[r2SCAN] orthorhombic TlCu₃Ti₂S₅ (thallium copper titanium sulfide) (space group Cmcm): largest atomic moment = 0.77 μB, magnetisation = 0.00 T, lead of parallel spins over the best other order = -14 meV per magnetic atom
[r2SCAN+U] monoclinic MoAgPO₄F₂ (space group C2): largest atomic moment = 1.06 μB, magnetisation = 0.00 T, lead of parallel spins over the best other order = -1 meV per magnetic atom